Calculated properties

InP:Be (F-43m, [Be] = 1.2×10²¹ cm⁻³, 6.25% of the In sublattice) (non-SOC calculation, ordered array of charge-neutral dopants, undoped r2SCAN+rVV10 cell parameters) was studied in LAK on r2SCAN geometries (remark: not checked against measurements), where its relative band velocity at E_F (doped/undoped, with the dopant-array band-folding correction) equals 0.97, its Bloch spectral weight of the unfolded band at the Fermi level E_F equals 96 %, its Be-derived fraction of the band at the Fermi level E_F equals 0.9 % and its projected weight of the undoped band on the atom to be replaced, at the Fermi surface equals 1.7 %.
Within TASK on r2SCAN geometries, Si₃Ge (space group P-4m2) in which As replaces 1.56% of the Ge atoms (1.9×10²⁰ cm⁻³) (ordered alloy, neutral dopants in a periodic supercell, undoped r2SCAN lattice parameters, without SOC) (remark: not checked against measurements) is found to have a relative band velocity at E_F (doped/undoped, with the dopant-array band-folding correction) of 1, a Bloch spectral weight of the unfolded band at the Fermi level E_F of 89 %, an As-derived fraction of the band at the Fermi level E_F of 2.7 % and a projected weight of the undoped band on the atom to be replaced, at the Fermi surface of 0.6 %.
4H-SiC:Ga (P63mc, [Ga] = 3.0×10²¹ cm⁻³, 6.25% of Si sites) (neutral dopant in a periodic supercell, hexagonal site with 4 C neighbors, undoped r2SCAN lattice parameters, 3m site symmetry, without SOC) was studied in LAK on r2SCAN geometries (remark: not checked against measurements; another form is close in energy, and other methods may prefer it; its carriers are neither clearly free nor bound), where its band velocity relative to the undoped band's (corrected for the array's band folding, valence band, at the level that one hole per dopant would reach) equals 0.87, its retained spectral weight of the unfolded valence band at the energy corresponding to one hole per dopant equals 56 %, its share of the band on Ga (valence band, at the level that one hole per dopant would reach) equals 14 % and its share of the band on the replaced atom before doping (valence band, at the level that one hole per dopant would reach) equals 1.8 %.
3C-SiC (space group F-43m) doped with 1.8×10²¹ cm⁻³ Al occupying 3.7% of the Si sites (non-SOC calculation, ordered array of neutral impurities, host at its undoped r2SCAN lattice constants) was studied in LAK on r2SCAN geometries (remark: not checked against measurements), where its relative band velocity at E_F (doped/undoped, with the dopant-array band-folding correction) equals 0.90, its Bloch spectral weight of the unfolded band at the Fermi level E_F equals 85 %, its Al-derived fraction of the band at the Fermi level E_F equals 3.8 % and its projected weight of the undoped band on the atom to be replaced, at the Fermi surface equals 1.0 %.
Si₃Ge in the P-4m2 structure with 12.5% As occupancy of the Ge sublattice (1.5×10²¹ cm⁻³) (ordered alloy, neutral dopants in a periodic supercell, undoped r2SCAN lattice parameters, without SOC) was studied in HSE06 on r2SCAN geometries (remark: not checked against measurements), where its relative band velocity at E_F (doped/undoped, with the dopant-array band-folding correction) equals 1.02, its Bloch spectral weight of the unfolded band at the Fermi level E_F equals 94 %, its As-derived fraction of the band at the Fermi level E_F equals 7.7 % and its projected weight of the undoped band on the atom to be replaced, at the Fermi surface equals 4.4 %.
3C-SiC (space group F-43m) doped with 3.0×10²¹ cm⁻³ Bi occupying 6.25% of the Si sites (non-SOC calculation, ordered array of neutral impurities, host at its undoped r2SCAN lattice constants) was studied in LAK on r2SCAN geometries (remark: not checked against measurements), where its relative band velocity at E_F (doped/undoped, with the dopant-array band-folding correction) equals 0.98, its Bloch spectral weight of the unfolded band at the Fermi level E_F equals 96 %, its Bi-derived fraction of the band at the Fermi level E_F equals 10 % and its projected weight of the undoped band on the atom to be replaced, at the Fermi surface equals 4.8 %.
Within DFT (r2SCAN), 3C-SiC (space group F-43m) doped with 1.5×10²¹ cm⁻³ Ge occupying 3.12% of the Si sites (non-SOC calculation, ordered array of neutral impurities, host at its undoped r2SCAN lattice constants) (remark: not checked against measurements) is found to have a CB group velocity divided by that of the pristine host, corrected for supercell folding and taken at the level one electron per impurity atom would reach of 1, a retained spectral weight (unfolded conduction band, at the level for 1 electron/dopant) of 99 %, a Ge character of the conduction band at the Fermi level corresponding to one electron per dopant of 2.3 % and a projection of the pristine host conduction band onto the atom the dopant replaces, at the Fermi energy assuming one electron per dopant of 2.3 %.
Within LAK on r2SCAN geometries, Ga-site-doped InGaZnO₄ (R3m, Ti/(Ti + Ga) = 6.25 at.%, N_Ti = 7.7×10²⁰ cm⁻³) (crystal with separate Ga and Zn layers, neutral dopants in a periodic supercell, undoped r2SCAN lattice parameters, without SOC) (remark: not checked against measurements) is found to have a relative band velocity at E_F (doped/undoped, with the dopant-array band-folding correction) of 0.96, a Bloch spectral weight of the unfolded band at the Fermi level E_F of 97 %, a Ti-derived fraction of the band at the Fermi level E_F of 1.5 % and a projected weight of the undoped band on the atom to be replaced, at the Fermi surface of 1.0 %.
3C-SiC:Ga (F-43m, 1.56% of Si sites, [Ga] = 7.6×10²⁰ cm⁻³) (non-SOC calculation, ordered array of neutral impurities, host at its undoped r2SCAN lattice constants) was studied in TASK on r2SCAN geometries (remark: not checked against measurements), where its relative band velocity at E_F (doped/undoped, with the dopant-array band-folding correction) equals 0.89, its Bloch spectral weight of the unfolded band at the Fermi level E_F equals 77 %, its Ga-derived fraction of the band at the Fermi level E_F equals 4.5 % and its projected weight of the undoped band on the atom to be replaced, at the Fermi surface equals 0.4 %.
Within LAK on r2SCAN geometries, Si₃Ge (space group P-4m2) in which Sn replaces 6.25% of the Ge atoms (7.5×10²⁰ cm⁻³) (ordered alloy, neutral dopants in a periodic supercell, undoped r2SCAN lattice parameters, without SOC) (remark: not checked against measurements) is found to have a CB group velocity divided by that of the pristine host, corrected for supercell folding and taken at the level one electron per impurity atom would reach of 1, a retained spectral weight (unfolded conduction band, at the level for 1 electron/dopant) of 99 %, a Sn character of the conduction band at the Fermi level corresponding to one electron per dopant of 1.7 % and a projection of the pristine host conduction band onto the atom the dopant replaces, at the Fermi energy assuming one electron per dopant of 1.6 %.
Within DFT (r2SCAN), 3C-SiC (space group F-43m) doped with 3.0×10²¹ cm⁻³ Bi occupying 6.25% of the C sites (non-SOC calculation, ordered array of neutral impurities, host at its undoped r2SCAN lattice constants) (remark: not checked against measurements; the mass is rough, as the band is strongly mixed) is found to have a relative band velocity at E_F (doped/undoped, with the dopant-array band-folding correction) of 1.05.
SnO₂ (tetragonal, P42/mnm) with 1.56% F occupancy of the O site (8.6×10²⁰ cm⁻³) (non-SOC calculation, ordered array of neutral impurities, host at its undoped r2SCAN lattice constants) was studied in LAK on r2SCAN geometries (remark: not checked against measurements), where its relative band velocity at E_F (doped/undoped, with the dopant-array band-folding correction) equals 0.99, its Bloch spectral weight of the unfolded band at the Fermi level E_F equals 98 %, its F-derived fraction of the band at the Fermi level E_F equals 0.6 % and its projected weight of the undoped band on the atom to be replaced, at the Fermi surface equals 0.7 %.
Within LAK on r2SCAN geometries, Si₃Ge (space group P-4m2) in which B replaces 2.08% of the Ge atoms (2.5×10²⁰ cm⁻³) (ordered alloy, neutral dopants in a periodic supercell, undoped r2SCAN lattice parameters, without SOC) (remark: not checked against measurements) is found to have a relative band velocity at E_F (doped/undoped, with the dopant-array band-folding correction) of 0.99, a Bloch spectral weight of the unfolded band at the Fermi level E_F of 99 %, a B-derived fraction of the band at the Fermi level E_F of 0.8 % and a projected weight of the undoped band on the atom to be replaced, at the Fermi surface of 0.7 %.
C2/m β-Ga₂O₃ with 2.5% Sb substitution on the Ga sublattice (9.5×10²⁰ dopants/cm³) (ordered neutral dopants, site CN = 6 (O neighbors), undoped-host lattice (r2SCAN), site sym. m, w/o SOC) was studied in HSE06 on r2SCAN geometries (remark: not checked against measurements), where its CB group velocity divided by that of the pristine host, corrected for supercell folding and taken at the level one electron per impurity atom would reach equals 0.93, its retained spectral weight (unfolded conduction band, at the level for 1 electron/dopant) equals 86 %, its Sb character of the conduction band at the Fermi level corresponding to one electron per dopant equals 2.6 % and its projection of the pristine host conduction band onto the atom the dopant replaces, at the Fermi energy assuming one electron per dopant equals 1.3 %.
InAs (F-43m) with B on 3.12% of the In sites (5.6×10²⁰ cm⁻³) (periodic array of neutral dopants, at the undoped r2SCAN+rVV10 lattice, no spin-orbit coupling) was studied in DFT (r2SCAN) (remark: not checked against measurements), where its CB group velocity divided by that of the pristine host, corrected for supercell folding and taken at the level one electron per impurity atom would reach equals 0.94, its retained spectral weight (unfolded conduction band, at the level for 1 electron/dopant) equals 75 %, its B character of the conduction band at the Fermi level corresponding to one electron per dopant equals 1.9 % and its projection of the pristine host conduction band onto the atom the dopant replaces, at the Fermi energy assuming one electron per dopant equals 2.0 %.
Within DFT (r2SCAN), InAs:Tl (F-43m, [Tl] = 1.1×10²¹ cm⁻³, 6.25% of the In sublattice) (non-SOC calculation, ordered array of charge-neutral dopants, undoped r2SCAN+rVV10 cell parameters) (remark: not checked against measurements) is found to have a CB group velocity divided by that of the pristine host, corrected for supercell folding and taken at the level one electron per impurity atom would reach of 0.99, a retained spectral weight (unfolded conduction band, at the level for 1 electron/dopant) of 89 %, a Tl character of the conduction band at the Fermi level corresponding to one electron per dopant of 8.9 % and a projection of the pristine host conduction band onto the atom the dopant replaces, at the Fermi energy assuming one electron per dopant of 3.4 %.
Within DFT (r2SCAN), Fd-3m Si_(1−x)As_x with x = 0.781% (3.9×10²⁰ substitutional As atoms per cm³) (non-SOC calculation, ordered array of neutral impurities, host at its undoped r2SCAN lattice constants) (remark: not checked against measurements) is found to have a relative band velocity at E_F (doped/undoped, with the dopant-array band-folding correction) of 0.98, a Bloch spectral weight of the unfolded band at the Fermi level E_F of 90 %, an As-derived fraction of the band at the Fermi level E_F of 3.5 % and a projected weight of the undoped band on the atom to be replaced, at the Fermi surface of 0.8 %.
Within TASK on r2SCAN geometries, 3C-SiC (space group F-43m) doped with 1.5×10²¹ cm⁻³ Bi occupying 3.12% of the C sites (non-SOC calculation, ordered array of neutral impurities, host at its undoped r2SCAN lattice constants) (remark: not checked against measurements; the mass is rough, as the band is strongly mixed) is found to have a relative band velocity at E_F (doped/undoped, with the dopant-array band-folding correction) of 1.04.
monoclinic β-Ga₂O₃ (C2/m) with 8.33% of the Ga atoms replaced by La (3.2×10²¹ cm⁻³) (uncharged dopants in a regular array, each next to 6 oxygen atoms, r2SCAN lattice as before doping, SOC ignored) was studied in HSE06 on r2SCAN geometries (remark: not checked against measurements), where its CB group velocity divided by that of the pristine host, corrected for supercell folding and taken at the level one electron per impurity atom would reach equals 1, its retained spectral weight (unfolded conduction band, at the level for 1 electron/dopant) equals 81 %, its La character of the conduction band at the Fermi level corresponding to one electron per dopant equals 1.6 % and its projection of the pristine host conduction band onto the atom the dopant replaces, at the Fermi energy assuming one electron per dopant equals 4.1 %.
Within HSE06 on r2SCAN geometries, SnO₂ (tetragonal, P42/mnm) with 3.12% Si occupancy of the Sn site (8.6×10²⁰ cm⁻³) (non-SOC calculation, ordered array of neutral impurities, host at its undoped r2SCAN lattice constants) (remark: not checked against measurements) is found to have a CB group velocity divided by that of the pristine host, corrected for supercell folding and taken at the level one electron per impurity atom would reach of 1, a retained spectral weight (unfolded conduction band, at the level for 1 electron/dopant) of 99 %, a Si character of the conduction band at the Fermi level corresponding to one electron per dopant of 0.7 % and a projection of the pristine host conduction band onto the atom the dopant replaces, at the Fermi energy assuming one electron per dopant of 1.8 %.
SnO₂ (tetragonal, P42/mnm) with 2.08% F occupancy of the O site (1.1×10²¹ cm⁻³) (non-SOC calculation, ordered array of neutral impurities, host at its undoped r2SCAN lattice constants) was studied in TASK on r2SCAN geometries (remark: not checked against measurements), where its relative band velocity at E_F (doped/undoped, with the dopant-array band-folding correction) equals 0.99, its Bloch spectral weight of the unfolded band at the Fermi level E_F equals 98 %, its F-derived fraction of the band at the Fermi level E_F equals 0.8 % and its projected weight of the undoped band on the atom to be replaced, at the Fermi surface equals 0.9 %.
Within TASK on r2SCAN geometries, S-doped GaAs (F-43m, 6.9×10²⁰ cm⁻³, 3.12% of As sites substituted) (non-SOC calculation, ordered array of neutral impurities, host at its undoped r2SCAN lattice constants) (remark: not checked against measurements) is found to have a relative band velocity at E_F (doped/undoped, with the dopant-array band-folding correction) of 0.93, a Bloch spectral weight of the unfolded band at the Fermi level E_F of 74 %, a S-derived fraction of the band at the Fermi level E_F of 5.3 % and a projected weight of the undoped band on the atom to be replaced, at the Fermi surface of 1.2 %.
Within LAK on r2SCAN geometries, monoclinic β-Ga₂O₃ (C2/m) with 8.33% of the Ga atoms replaced by Tl (3.2×10²¹ cm⁻³) (ordered neutral dopants, site CN = 6 (O neighbors), undoped-host lattice (r2SCAN), site sym. m, w/o SOC) (remark: not checked against measurements) is found to have a CB group velocity divided by that of the pristine host, corrected for supercell folding and taken at the level one electron per impurity atom would reach of 0.81, a retained spectral weight (unfolded conduction band, at the level for 1 electron/dopant) of 58 %, a Tl character of the conduction band at the Fermi level corresponding to one electron per dopant of 34 % and a projection of the pristine host conduction band onto the atom the dopant replaces, at the Fermi energy assuming one electron per dopant of 4.0 %.
Within r2SCAN on r2SCAN+rVV10 geometries, W-site-doped 2H-WSe₂ (P63/mmc) with an atomic ratio Nb/(W + Nb) of 3.12% (5.0×10²⁰ cm⁻³) (bulk layered host at its undoped r2SCAN+rVV10 lattice constants, regularly spaced neutral dopants, without spin-orbit effects) (remark: not checked against measurements) is found to have a relative band velocity at E_F (doped/undoped, with the dopant-array band-folding correction) of 0.97, a Bloch spectral weight of the unfolded band at the Fermi level E_F of 81 %, a Nb-derived fraction of the band at the Fermi level E_F of 6.3 % and a projected weight of the undoped band on the atom to be replaced, at the Fermi surface of 2.3 %.